A Sn(Al) center (9-fold site) in PdAl5 in I4/mcm (1 in every 40 substituted) was studied in r2SCAN+SOC, where its electronic DOS in a window of about ±0.4 eV centered on the Fermi energy equals 0.241 states/eV per atom.
Within M08-SO, wolframite-type MgWO4 in P2/c is found to have a calculated largest gap near EF of 8.115 eV and a calculated gap between the highest occupied and lowest unoccupied levels of 8.115 eV. Experimentally, MgWO4 (P2/c) has a band gap of 4.06 eV (wolframite, direct, optical absorption).
B2 CsH was studied in vdW-DF-C09, where its calculated minimum direct band gap equals 2.744 eV. In experiments on CsH (Fm-3m), the band gap is 4.4 eV (at zero pressure).
Within HSE12s, Ag substituting for Pt (next to 6 Zn) in La2Pt5Zn5 in Pmmm (1 in 10) is found to have an electronic DOS in a window of about ±0.4 eV centered on the Fermi energy of 0.402 states/eV per atom.